Task: estimate the HSE06 result for Li2MgCl2Br2 in Cmmm, no. 65.
Answer: volume per atom 22 Å³ per atom

Q: What does LDA give for Ir2Mo2Si3Ge in P4mm?
A: The volume per atom is 13 Å³ per atom.

Task: estimate the optB86b-vdW result for Nb2PdSe4 in C2/m.
Answer: electronic density of states near the Fermi level (within about 0.2 eV) 0.576 states/eV per atom

Q: What does TPSSh give for Al7P4Sb3 in R3, no. 146 (-2% isotropic strain within the (11-20) plane)?
A: The calculated minimum direct band gap is 1.991 eV.